Simulation summary

Sc4IrZn3 (space group P4/mmm) by r2SCAN+SOC => volume 18 Å3/atom
rhombohedral ordered HgS<sub>0.25</sub>Se<sub>0.25</sub>Te<sub>0.5</sub> (space group R3m, rhombohedral) by MACE-MPA-0 (machine-learned potential) => min. optical phonon freq. at Γ (imag. as negative) 20.45 1/cm
trigonal Sn<sub>2</sub>NiInPd (space group P3m1, trigonal) by DFT-HSE06 => volume 19 Å3/atom
orthorhombic calcium orthostannate (space group Pbam, orthorhombic), +3% isotropic strain within the (001) plane by HISS => min. optical phonon freq. at Γ (imag. as negative) 104.6 1/cm
orthorhombic GaYMgO<sub>4</sub> (space group Imma, orthorhombic) by DFT-r2SCAN => min. optical phonon freq. at Γ (imag. as negative) 69.95 1/cm, mean κ<sub>lat</sub> (T = 300 K) 6.924 W m⁻¹ K⁻¹, average lattice thermal conductivity of the isotopically pure crystal at 300 K 6.943 W m⁻¹ K⁻¹
rhombohedral ordered Ti<sub>0.2</sub>Hf<sub>0.8</sub> (space group R-3m, rhombohedral) by PBEsol+DMFT => calculated E<sub>gap</sub> 0.0 eV
LuScGe2O7 (space group C2), on the lattice of LaScGe2O7 by SevenNet-0+D3(BJ) (machine-learned potential) (remark: without LO-TO splitting) => top zone-centre optical mode 838 1/cm
full-Heusler AuBa<sub>2</sub>Sb, +3% isotropic strain within the (001) plane by DFT (LDA) => calculated minimum direct band gap 0.776 eV
cubic Ni<sub>3</sub>MgS<sub>4</sub> (space group P-43m, cubic), +3% shear deformation between [001] and [110] by DFT-PBEsol (remark: without LO-TO splitting) => top zone-centre optical mode 462 1/cm
Zn5SeTe4 (space group R3m) by rev-vdW-DF2 => calculated minimum direct band gap 0.604 eV
CaAl2Si2-type Cd<sub>2</sub>BaAs<sub>2</sub> (space group P-3m1, trigonal), P = 0.5 GPa by DFT-PBEsol (remark: without LO-TO splitting) => top zone-centre optical mode 168 1/cm
hexagonal CuNiCaSi (space group P6<sub>3</sub>mc, hexagonal) by WC => volume 17 Å3/atom
orthorhombic ordered Hg<sub>0.25</sub>Zn<sub>0.75</sub>Se<sub>0.25</sub>Te<sub>0.75</sub> (space group Pmm2, orthorhombic), +1.12% shear deformation between [100] and [010] by r2SCAN+D3(BJ)-ATM => E(ε) − E(0) 0.155 meV/atom, τ 0.158 GPa
monoclinic InHg<sub>2</sub>CuS<sub>4</sub> (space group Cm, monoclinic) by DFT-PBEsol => formation energy per atom -0.3 eV per atom
trigonal ordered In<sub>0.5</sub>Ga<sub>0.25</sub>Al<sub>0.25</sub>N (space group P3m1, trigonal) by DFT-HSE06 => calculated minimum direct band gap 1.607 eV
trigonal Ga<sub>5</sub>InP<sub>5</sub>Sb (space group P3m1, trigonal), +1.2% isotropic strain within the (0001) plane by DFT-PBEsol => min. optical phonon freq. at Γ (imag. as negative) 35.47 1/cm